DFT results

MoO2Cl2 adsorbed on a full inhibitor layer of hexafluoroacetylacetone (enol) (bound by Hhfac + OH* → C5HO2F6* + H2O; 2.7 per nm²), less one molecule per cell, on a-Al2O3 with a surface OH coverage of 7.2 per nm² (lateral cell area: 1.11 nm²) was studied in r2SCAN+rVV10 (remark: one patch of a glass that a learned potential made; the slab has a lower form), where its d(O_ads–Al_surf), shortest equals 2.09 Å, its precursor Mo height above the top non-hydrogen atom of the undisturbed layer equals -2.2 Å and its total Bader charge of the adsorbed molecule equals 0.02 e.